compound & space group & system & functional & remark & cell spin magnetic moment [μ_B] & highest spin moment of any atom [μ_B] \\
\hline
scheelite-type BaMoO$_{4}$ & I4$_{1}$/a, tetragonal & Ni$_\text{Mo}$ defect, 1 out of 4 & r2SCAN+rVV10 & - & 4 & 1.525 \\
HfPtS3Se & - & P substituting for Se in a sheet, 25% P & v2-sregTM & - & 1 & 0.297 \\
Rb$_{2}$H$_{2}$SeO$_{2}$Cl$_{4}$ & Cmc2$_{1}$, orthorhombic & H$_\text{i}$[0] defect, 44-site supercell & LDA & - & 1 & 0.487 \\
Ge & P$\bar{3}$m1, trigonal & Rh$_\text{Ge}$ defect, 1 out of 36 & GGA-PBEsol & doubtful & 0.231 & 0.050 \\
Zn2SSe & Pm & Sb substituting for S (site 1 of 3), 1 in 6 & GGA-PBEsol & doubtful & 0.333 & 0.081 \\
TiMo$_{3}$S$_{7}$Te & P3m1, trigonal & O$_\text{i}$[0] defect, 36-site supercell & rVV10 & - & 0.000 & 0.000 \\
CaMo2O4 & Imma & W substituting for Mo, 1 in 8 & rev-vdW-DF2 & - & 0.002 & 1.780 \\
CsSrF$_{3}$ & P4/mbm, tetragonal & Va$_\text{F}$[0] defect (2-fold site), 30-site supercell & r2SCAN+D4 & - & 1 & 0.029 \\
TlMo$_{2}$O$_{2}$Cl$_{7}$ & Pmmn, orthorhombic & Va$_\text{Cl}$[0] defect (site 1 of 3), 24-site supercell & r2SCAN+rVV10 & - & 3 & 0.825 \\
Sr$_{2}$LaFe$_{3}$O$_{9}$ & P$\bar{3}$m1, trigonal & Mn$_\text{Fe}$ defect (site 1 of 2), 1 out of 9 & HSE06 & - & 38 & 3.811 \\
K$_{3}$NaCu$_{2}$As$_{2}$ & Pm, monoclinic & Va$_\text{As}$[0] defect (9-fold site), 32-site supercell & LDA & doubtful & 0.500 & 0.115 \\
M'-YTaO$_{4}$ & - & Ca$_\text{Ta}$ defect, 1 out of 4 & GGA-PBEsol & - & 3 & 0.637 \\
Ti$_{2}$PtNiGe$_{2}$ & P$\bar{4}$m2, tetragonal & Ge$_\text{Ni}$[0] defect, 24-site supercell & optPBE-vdW & doubtful: the moment doesn't fit the electron count, so bands are partly filled on this k-mesh & 1.888 & 0.294 \\
Ba$_{4}$PtO$_{6}$ & R$\bar{3}$c, rhombohedral & Rh$_\text{Pt}$ defect, 1 out of 4 & r²SCAN & - & 1 & 0.515 \\
MgZn$_{6}$O$_{7}$ & R3m, rhombohedral & Va$_\text{Zn}$[0] defect (site 1 of 6), 42-site supercell & PBEsol+D3 & doubtful: the moment doesn't fit the electron count, so bands are partly filled on this k-mesh & 1.881 & 0.373 \\
YSc$_{5}$InN$_{7}$ & R3m, rhombohedral & Va$_\text{Sc}$[0] defect (site 4 of 5), 42-site supercell & r2SCAN+rVV10 & doubtful: the moment doesn't fit the electron count, so bands are partly filled on this k-mesh & 2.125 & 0.290 \\